Li2PdAl [F-43m], (110) surface plane | r2SCAN | surface formation energy 1.03 J m⁻²
pyrochlore Sn2Ta2O7, (111) surface plane | r2SCAN+rVV10 (remark: may be polar) | surface formation energy 1.46 J m⁻²
LiBiO3 [Pccn], (011) surface | r2SCAN | surface formation energy 1.31 J m⁻²
Sn5O6 [Cc], (010) surface plane | r2SCAN | surface formation energy 0.52 J m⁻²
Cu3PSe4 [I-42m], (211) surface plane | r2SCAN (remark: may be polar) | surface formation energy 0.35 J m⁻²
NiRhPt2 [P4/mmm], (103) surface | r2SCAN | surface formation energy 2.05 J m⁻²
Li3AlSb2 [I-42d], (112) surface plane | r2SCAN (remark: may be polar) | surface formation energy 0.46 J m⁻²
NaCuZnTe2 [P3m1], (10-11) surface | r2SCAN (remark: may be polar) | surface formation energy 0.20 J m⁻²
MnGa [Pnma], (102) surface plane | r2SCAN | surface formation energy 1.16 J m⁻²
ordered Sc0.5Al0.5N [P3m1], (10-11) surface plane | r2SCAN | surface formation energy 1.72 J m⁻²
MgZrAs2 [P63mc], (20-21) surface | r2SCAN | surface formation energy 0.92 J m⁻²
Ra2InSb2F [P42/mcm], (100) surface plane | r2SCAN+rVV10 | surface formation energy 0.54 J m⁻²